Formula, Space group, Method, Result
Au3 Sn4, "R-3m, no. 166", r2SCAN+rVV10, enthalpy of formation -0.10 eV atom⁻¹
Ga2 Mg1 N4 Si1, "I-42m, no. 121", r2SCAN meta-GGA, theoretical density 4.70 g/cm³; decomposition energy ΔE_d (compound minus competing phases) 29 meV atom⁻¹; cohesive energy 4.88 eV atom⁻¹